Ba3AsN (C2/m)
functional: r2SCAN+rVV10
remark: has imaginary modes
largest imaginary phonon frequency: -11 1/cm
phonon cut-off frequency ν_max: 466 1/cm
frequency of the highest longitudinal optical (LO) mode at the Γ point: 466 1/cm

rhombohedral RbYbO₂ (rubidium ytterbium oxide) (R3̄m, #166)
functional: HSE06
ε∞: 3.38
refractive index: 1.84
double refraction: 0.093
sub-gap reflectivity R: 0.087
clamped-ion polarisability: 6.94 Å³ per formula unit

Sr5Al9 (R-3m)
functional: r2SCAN
mean vibrational wavenumber of the Sr sublattice: 107 1/cm
mean vibrational wavenumber of the Al sublattice: 205 1/cm

orthorhombic La₃Pd₄Ge₄ (lanthanum palladium germanide) (Immm, #71)
functional: r2SCAN
rms displacement u_rms of La along [100] at T = 298 K: 0.091 angstrom
rms displacement u_rms of La along [010] at T = 298 K: 0.094 angstrom
√⟨u_c²⟩ of La at 298 K: 0.097 angstrom
rms displacement u_rms of Pd along [100] at T = 298 K: 0.115 angstrom
rms displacement u_rms of Pd along [010] at T = 298 K: 0.103 angstrom
√⟨u_c²⟩ of Pd at 298 K: 0.096 angstrom

orthorhombic Ba₂La₂Se₅ (barium lanthanum selenide) (Cmce, #64), at 300 kelvin
functional: r2SCAN+rVV10
phonon frequency below which 50% of the heat is carried: 37 1/cm
phonon frequency below which 90% of the heat is carried: 108 1/cm

triclinic CuIrF₆ (copper iridium fluoride) (P1̄, #2), at 300 kelvin
functional: r2SCAN
lattice thermal conductivity: 5.3 W/(m K)
lattice contribution to thermal conductivity in the isotopically pure limit: 5.3 W/(m K)
lattice thermal conductivity at a grain size of 100 nm: 4.1 W/(m K)
lattice thermal diffusivity (D_lat): 1.9 mm²/s
volumetric specific heat at constant volume: 2.82 MJ/(m³ K)
heat-capacity-weighted anharmonic phonon linewidth as a percentage of frequency: 3.1

orthorhombic NiAlS₂ (nickel aluminum sulfide) (I2₁2₁2₁, #24)
functional: r2SCAN
F_vib including zero-point energy at 50 K: 48 meV per atom
F_vib including zero-point energy at 100 K: 45 meV per atom
F_vib including zero-point energy at 200 K: 32 meV per atom
F_vib including zero-point energy at 298 K: 10 meV per atom
F_vib including zero-point energy at 600 K: -98 meV per atom
F_vib including zero-point energy at 1000 K: -298 meV per atom

monoclinic Cu₂Al₂TeSe₃ (C2, #5)
functional: r2SCAN
ε∞: 7.42
ionic dielectric constant ε_ion: 1.90
refractive index: 2.72
double refraction: 0.007
sub-gap reflectivity R: 0.214
clamped-ion polarisability: 29.9 Å³ per formula unit

Y2RhSbO7 (Imma)
functional: r2SCAN
F_vib including zero-point energy at 50 K: 68 meV per atom
F_vib including zero-point energy at 100 K: 67 meV per atom
F_vib including zero-point energy at 200 K: 59 meV per atom
F_vib including zero-point energy at 298 K: 44 meV per atom
F_vib including zero-point energy at 600 K: -38 meV per atom
F_vib including zero-point energy at 1000 K: -202 meV per atom

orthorhombic Ba₂SrF₆ (barium strontium fluoride) (Immm, #71)
functional: r2SCAN
rms displacement u_rms of F along [100] at T = 298 K: 0.111 angstrom
rms displacement u_rms of F along [010] at T = 298 K: 0.110 angstrom
√⟨u_c²⟩ of F at 298 K: 0.110 angstrom

MnInCr4S8 (F-43m)
functional: r2SCAN
net spin moment: 0.55 μB/atom

monoclinic ZrTiS₄ (zirconium titanium sulfide) (P2/m, #10)
functional: r2SCAN+rVV10
shortest Ti–S bond length: 2.44 angstrom
shortest Zr–S bond length: 2.54 angstrom

monoclinic Ba₂TaN₃ (barium tantalum nitride) (C2/c, #15)
functional: r2SCAN
coefficient of thermal expansion (CTE) in the a direction at room temperature: 7.0 ppm/°C
b-axis CTE at room temperature: 11.7 ppm/°C
c-axis CTE at room temperature: 12.8 ppm/°C

farringtonite (Mg₃(PO₄)₂), at 300 kelvin
functional: r2SCAN
phononic part of the thermal conductivity for heat flow along the crystallographic a axis: 9.6 W/(m K)
lattice thermal conductivity along the b axis: 5.7 W/(m K)
lattice thermal conductivity along [001]: 8.9 W/(m K)

orthorhombic Sr₂CaP₄ (strontium calcium phosphide) (Fdd2, #43), electrons
functional: r2SCAN + spin-orbit coupling
remark: The undoped crystal's own electrons and holes change the coefficient by 10 μV/K or more up to 10¹⁸ per cm³ at 900 K, and the second set's often at heavier doping and lower temperature too. Those values hang on the gap, and on giving electrons and holes the same relaxation time. r2SCAN usually makes a gap too narrow. HSE06 gives these bands a gap of 1.50 eV
thermoelectric power at 600 K and a carrier density of 1e+18 cm⁻³: -633 uV/K
thermoelectric power at 600 K and a carrier density of 1e+19 cm⁻³: -436 uV/K
thermoelectric power at 600 K and a carrier density of 1e+20 cm⁻³: -248 uV/K
thermoelectric power at 600 K and a carrier density of 1e+21 cm⁻³: -94 uV/K

tetragonal Zn₂SnGeN₄ (I4̄, #82)
functional: r2SCAN
√⟨u_c²⟩ of N at 298 K: 0.067 angstrom
u_rms of N perpendicular to c at 298 K: 0.067 angstrom

tetragonal CrZrSbO₆ (P4₂nm, #102)
functional: r2SCAN+U
mean force-constant self-term for Cr: 324 N/m
mean force-constant self-term for Zr: 338 N/m
mean force-constant self-term for Sb: 556 N/m
mean force-constant self-term for O: 234 N/m

triclinic Co(SO₄)F (P1̄, #2)
functional: r2SCAN+U and HSE06
ε∞: 3.53
ionic dielectric constant ε_ion: 6.31
refractive index: 1.88
double refraction: 0.121
sub-gap reflectivity R: 0.093
clamped-ion polarisability: 9.18 Å³ per formula unit

cubic IrSbTe (P2₁3, #198), electrons
functional: r2SCAN + spin-orbit coupling
remark: The undoped crystal's own electrons and holes change the coefficient by 10 μV/K or more up to 10¹⁹ per cm³ at 900 K, and the second set's often at heavier doping and lower temperature too. Those values hang on the gap, and on giving electrons and holes the same relaxation time. r2SCAN usually makes a gap too narrow. HSE06 gives these bands a gap of 1.22 eV
thermoelectric power at 600 K and a carrier density of 1e+18 cm⁻³: -575 uV/K
thermoelectric power at 600 K and a carrier density of 1e+19 cm⁻³: -380 uV/K
thermoelectric power at 600 K and a carrier density of 1e+20 cm⁻³: -199 uV/K
thermoelectric power at 600 K and a carrier density of 1e+21 cm⁻³: -103 uV/K

Ag2Al2SeS3 (C2)
functional: r2SCAN
C11: 91.4 GPa
C12: 57.4 GPa
C13: 50.9 GPa
C22: 85.3 GPa
C23: 58.0 GPa
C33: 94.5 GPa

rhombohedral NaBa₃RuO₆ (sodium barium ruthenium oxide) (R3̄c, #167), at 300 kelvin
functional: r2SCAN
upper cut-off frequency enclosing 50% of the integrated spectral thermal conductivity κ(ω) for 100 nm grains: 61 1/cm
upper cut-off frequency enclosing 90% of the integrated spectral thermal conductivity κ(ω) for 100 nm grains: 167 1/cm

triclinic Ge₅Si₁₁ (P1, #1)
functional: HSE06 + spin-orbit coupling
Seebeck coefficient along the maximum-conductivity direction at zero doping and T = 600 K: -61 uV/K
Seebeck coefficient along the maximum-conductivity direction at zero doping and T = 900 K: -25 uV/K
thermopower S at 600 K (undoped, direction of second-highest electrical conductivity): -124 uV/K
thermopower S at 900 K (undoped, direction of second-highest electrical conductivity): -101 uV/K
undoped Seebeck coefficient along the third-best conducting direction at 600 K: -212 uV/K
undoped Seebeck coefficient along the third-best conducting direction at 900 K: 11 uV/K

orthorhombic AgNiF₃ (silver nickel fluoride) (Pnma, #62), at 300 kelvin
functional: r2SCAN+U
lattice thermal conductivity: 1.6 W/(m K)
lattice contribution to thermal conductivity in the isotopically pure limit: 1.7 W/(m K)
lattice thermal conductivity at a grain size of 100 nm: 1.5 W/(m K)
lattice thermal diffusivity (D_lat): 0.54 mm²/s
volumetric specific heat at constant volume: 3.03 MJ/(m³ K)
heat-capacity-weighted anharmonic phonon linewidth as a percentage of frequency: 7.0

orthorhombic BaAg₆O₄ (barium silver oxide) (Pnna, #52), at 300 kelvin
functional: r2SCAN
lattice thermal conductivity: 0.57 W/(m K)
lattice contribution to thermal conductivity in the isotopically pure limit: 0.57 W/(m K)
lattice thermal conductivity at a grain size of 100 nm: 0.55 W/(m K)
lattice thermal diffusivity (D_lat): 0.27 mm²/s
volumetric specific heat at constant volume: 2.11 MJ/(m³ K)
heat-capacity-weighted anharmonic phonon linewidth as a percentage of frequency: 6.2